formula & symmetry & method & remark & result & measured \\
\hline
C$_{22}$H$_{16}$N$_{2}$O$_{2}$ & P$\bar{1}$ & r2SCAN+rVV10 & - & modulus of the nitrogen nuclear quadrupole coupling e²Qq/h 3.14 MHz; position of the highest-frequency peak in the nitrogen NQR spectrum 2.65 MHz & - \\
Cu7Si2 & P-3m1 & r²SCAN & - & absorptive part of the interband relative permittivity at 0.5 eV 37; absorptive part of the interband relative permittivity at 0.75 eV 18; absorptive part of the interband relative permittivity at 1 eV 11; absorptive part of the interband relative permittivity at 1.25 eV 5.8; absorptive part of the interband relative permittivity at 1.5 eV 4.1; absorptive part of the interband relative permittivity at 2 eV 6.2 & - \\
PaHIBr & R3m & r2SCAN+rVV10 & - & 6d orbital population per Pa atom (occupied states) 2.3; E$_{F}$-referenced center of mass of the occupied Pa 6d partial DOS -5.01 eV; 5f orbital population per Pa atom (occupied states) 2.0; E$_{F}$-referenced center of mass of the occupied Pa 5f partial DOS -1.02 eV; 1s orbital population per H atom (occupied states) 1.0; E$_{F}$-referenced center of mass of the occupied H 1s partial DOS -5.37 eV & - \\
Ba$_{2}$CaAg$_{6}$ & P6/mmm & r²SCAN & - & shortest Ag–Ag bond length 2.74 Å; first-neighbor distance r(Ca–Ag) 3.44 Å; first-neighbor distance r(Ba–Ag) 3.48 Å & - \\
CrNb$_{3}$Se$_{6}$ & P6$_{3}$22 & r²SCAN & - & saturation magnetization 0.17 T; Fermi-level spin polarization 86 % & - \\
Hf$_{2}$MoO$_{6}$ & P$\bar{1}$ & r2SCAN+U shifted to the HSE06 gap & - & refractive index extrapolated to infinite wavelength 2.34; electronic part of the relative permittivity (ε$_{el}$) 5.48; refractive index at a wavelength of 589 nm 2.60; birefringence Δn at long wavelengths 0.299; birefringence value (Δn) at λ = 589 nm 0.767; lowest photon energy with direct absorption coefficient α$_{dir}$ ≥ 1 μm⁻¹ 1.87 eV & - \\
FeCoPd4 & P4/mmm & r²SCAN & - & elastic constant C$_{11}$ 291 GPa; elastic constant C$_{12}$ 94.8 GPa; elastic constant C$_{13}$ 138 GPa; elastic constant C$_{33}$ 237 GPa; elastic constant C$_{44}$ 86.4 GPa; elastic constant C$_{66}$ 32.3 GPa & - \\
CsAgSrBr$_{4}$ & P2$_{1}$/m & r2SCAN+rVV10 & - & mean Cs Bader volume 39.3 Å³; mean Ag Bader volume 22.3 Å³; mean Sr Bader volume 20.0 Å³; mean Br Bader volume 39.3 Å³ & - \\
ordered Na$_{1.5}$Li$_{0.5}$ThTe$_{3}$ & C2/m & r2SCAN+rVV10 & - & theoretical bandgap energy 1.93 eV & - \\
Ti$_{2}$ON$_{2}$ & P1 & r2SCAN shifted to the HSE06 gap & - & theoretical excess of the optical onset over the energy gap 0.56 eV; lowest photon energy with direct absorption coefficient α$_{dir}$ ≥ 10 μm⁻¹ 2.98 eV; direct absorption coefficient at 589 nm 0.041 per μm; theoretical maximum power conversion efficiency of a 0.5 μm thick solar cell from direct absorption 10.9 % & - \\
RuRh9Pt2 & P4/mmm & r²SCAN & - & reflectance trough wavelength 400 nm; reflectance at the dip 74 % & - \\
SrMn(CO$_{3}$)$_{2}$ & R$\bar{3}$ & r2SCAN+U & - & average Bader charge of Sr 1.71 e; average Bader charge of Mn 1.63 e; average Bader charge of C 2.36 e; average Bader charge of O -1.34 e & - \\
Ba5Ti4TaO15 & Cmmm & r2SCAN+U & - & ρ × λ (worst axis) 680 ×10⁻¹⁶ Ω m²; current spin polarisation P 100 % & - \\
C$_{12}$H$_{18}$F$_{4}$O$_{6}$ & P2$_{1}$2$_{1}$2 & r2SCAN+rVV10 & - & valence-band separation E$_{v1}$ − E$_{v2}$ 0.00 eV & - \\
PbBi2Nb2O9 & I4/mmm & r²SCAN & - & in-plane (ab) hole effective mass 0.58 m_0 & - \\
RhIrAl4 & C2/m & r²SCAN & - & theoretical electronic band gap E$_{g}$ with SOC included 0.00 eV & - \\
Hf$_{2}$Ti$_{3}$Cu$_{2}$ & R3m & r²SCAN & metallic, and in good metals electrons carry most of the heat & Pugh's ductility index (B/G) 2.73; compressional wave velocity 4.59 km s⁻¹; shear sound velocity 2.28 km s⁻¹; average speed of sound 2.55 km s⁻¹; Debye temperature θ$_{D}$ 296 K; minimum lattice thermal conductivity 0.77 W/(m·K) & - \\
C$_{18}$H$_{20}$O & P$\bar{1}$ & r2SCAN+rVV10 & - & first-neighbor distance r(C–H) 1.08 Å; shortest C–C bond length 1.34 Å; first-neighbor distance r(C–O) 1.37 Å & - \\
MnRhPtIn & I$\bar{4}$m2 & r²SCAN & - & modulus of the Mn atomic spin moment with SO coupling 4.08 μ_B & - \\
Tl$_{2}$U$_{3}$Se$_{6}$ & C2/m & r2SCAN+rVV10 & - & ΔH$_{f}$ -1.28 eV/atom & - \\
NbVS$_{4}$ & Pm & r2SCAN+rVV10 & - & max. atomic-sphere spin moment m$_{s}$ 1.13 μ_B & - \\
Ni$_{4}$Pt & Imma & r²SCAN & - & electronic DOS at the Fermi energy 1.13 per eV per atom & - \\
TlAg2(CO3)2 & P-1 & r²SCAN & - & VB1–VB2 splitting in the spin channel of the VBM 0.06 eV & - \\
V3O5 & P-1 & HSE & - & theoretical bandgap energy 1.76 eV & V3O5 (P2/c): optical gap = 0.62 eV (298 K) \\
Sc$_{3}$MgC$_{4}$ & Immm & r²SCAN & - & Sc 3d projected DOS at the Fermi level (states/eV per Sc atom) 0.33; C 2p projected DOS at the Fermi level (states/eV per C atom) 0.20 & - \\
CaMoSbO$_{6}$ & C2/c & r2SCAN+U shifted to the HSE06 gap & - & theoretical excess of the optical onset over the energy gap 0.64 eV; lowest photon energy with direct absorption coefficient α$_{dir}$ ≥ 10 μm⁻¹ 4.02 eV; direct absorption coefficient at 589 nm 0.48 per μm; theoretical maximum power conversion efficiency of a 0.5 μm thick solar cell from direct absorption 12.7 % & - \\
Ti2MoSb & P4/mmm & r²SCAN & - & net spin magnetic moment including spin–orbit interaction 0.33 μB per formula unit & - \\
lisitsynite (KSi$_{2}$BO$_{6}$) & - & r²SCAN & - & average Bader charge of K 0.89 e; average Bader charge of Si 3.34 e; average Bader charge of B 2.46 e; average Bader charge of O -1.67 e & - \\
YAgSnS$_{4}$ & Imma & r²SCAN & - & compression modulus 63 GPa & - \\
La$_{3}$Ni$_{2}$Ru$_{2}$P$_{4}$ & P$\bar{3}$m1 & r²SCAN & - & V$_{zz}$ at the Ni nucleus 6.41 ×10²¹ V/m²; quadrupole asymmetry parameter for nickel 0.00; modulus of the nickel nuclear quadrupole coupling e²Qq/h 25.1 MHz; position of the highest-frequency peak in the nickel NQR spectrum 12.6 MHz; V$_{zz}$ at the Ru nucleus -4.40 ×10²¹ V/m²; quadrupole asymmetry parameter for ruthenium 0.00 & - \\
Ti6CS2 & C2/m & r²SCAN & - & 400–700 nm absorption cross section per volume of a sphere in water in the small-particle limit 15 μm²/μm³; 700–1350 nm absorption cross section per volume of a sphere in water in the small-particle limit 4.7 μm²/μm³ & - \\
BaAg$_{2}$GaSn & P4/nmm & r²SCAN & - & volume 25.1 Å³ per atom & - \\